Simulation summary

DFT (r2SCAN) run on YNi2Sb in P63/mmc finished: distance between the nearest nickel and antimony atoms = 2.57 Å, distance between the nearest yttrium and nickel atoms = 2.88 Å
r²SCAN+rVV10 run on Ba₃EuI₈ in I4/mmm, no. 139 finished: number of 5p electrons per barium atom in filled states = 6.0, VBM-referenced center of mass of the occupied Ba 5p partial DOS = -14.43 eV, number of 5d electrons per europium atom in filled states = 1.1, number of 4f electrons per europium atom in filled states = 7.0, VBM-referenced center of mass of the occupied Eu 4f partial DOS = -0.09 eV, number of 5p electrons per iodine atom in filled states = 5.7
DFT (r2SCAN) run on SrPd₃O₄ in Pm-3n, no. 223 finished: number of 4d electrons per palladium atom in filled states = 8.6, palladium 4d band centre (filled states only, Fermi level at zero) = -2.91 eV, number of 2p electrons per oxygen atom in filled states = 5.0, oxygen 2p band centre (filled states only, Fermi level at zero) = -4.42 eV
DFT (r2SCAN) run on AgPd₃F₉ in C2/c, no. 15 finished: total magnetic moment per atom = 0.03 Bohr magnetons per atom
r²SCAN+rVV10 run on ZnHfCl6 in P-31c finished: number of 3d electrons per zinc atom in filled states = 10, VBM-referenced center of mass of the occupied Zn 3d partial DOS = -4.80 eV, number of 5d electrons per hafnium atom in filled states = 2.4, number of 3p electrons per chlorine atom in filled states = 5.4, VBM-referenced center of mass of the occupied Cl 3p partial DOS = -1.48 eV
DFT (r2SCAN) run on CuCrHfS₄ in P2/m, no. 10 finished: valence-band separation E_v1 − E_v2 within the VBM spin channel = 0.00 eV
DFT (r2SCAN) run on Y₃Pt₂Si₂ in Cmcm, no. 63 finished: average volume of yttrium atoms by Bader partitioning = 15.8 Å³, average volume of platinum atoms by Bader partitioning = 28.8 Å³, average volume of silicon atoms by Bader partitioning = 19.2 Å³
DFT (r2SCAN) run on Ni₃RhAl₄ in P4/mmm, no. 123 finished: interband part of Im ε(ω) at a photon energy of 0.5 eV = 58, interband part of Im ε(ω) at a photon energy of 0.75 eV = 26, interband part of Im ε(ω) at a photon energy of 1 eV = 18, interband part of Im ε(ω) at a photon energy of 1.25 eV = 18, interband part of Im ε(ω) at a photon energy of 1.5 eV = 9.3, interband part of Im ε(ω) at a photon energy of 2 eV = 7.6